Computed values

crystal  space group  case  theory  remark  result
sodium monouranate  No. 65  -  DFT (PBEsol)  without LO-TO splitting  highest zone-center phonon 683 cm⁻¹
La₂Cu₂O₅ (lanthanum copper oxide)  No. 55  +1.6% biaxial strain parallel to (100)  hybrid DFT (HSE06)  -  calculated band gap 0.0 eV
intermetallic Co₂Ga₃  No. 164  +2% strain along [0001], no Poisson relaxation  SevenNet-0 (machine-learned potential)  -  energy relative to the unstrained cell 3.970 meV/atom; uniaxial stress, positive in tension 4.572 GPa
intermetallic Sr₂In₂Bi  No. 65  -  MACE-MPA-0 (machine-learned potential)  doubtful: it relaxed to a cell whose proportions differ from the given one's by over 8%  volume 33 Å³ per atom
intermetallic Ta₇Co  No. 229  cell parameters taken from V₇Co  DFT (r2SCAN)  -  magnetic moment 0.0 μB per atom
intermetallic Mo₃Cd  No. 223  -  DFT (PBEsol)  -  Poisson's ratio (Hill average) 0.350; longitudinal speed of sound in a polycrystal 5.636 km/s; transverse speed of sound in a polycrystal 2.706 km/s; elastic Debye temperature 359.9 K
Rb₄MoS₄ (rubidium molybdenum sulfide)  No. 215  under +3.6% shear between [110] and [001]  HSE06@PBE  -  calculated band gap 1.4 eV
In₂GaAlN₄ (indium gallium aluminum nitride)  No. 38  uniaxially strained by +1% along [100]  hybrid DFT (HSE06)  -  onset of strong absorption (10 per μm) 3.567 eV; reflectance at 589 nm 18.66 %; refractive index at 589 nm 2.514; extinction coefficient at 589 nm 0.120; refractive index at 193 nm 2.654; extinction coefficient at 193 nm 0.833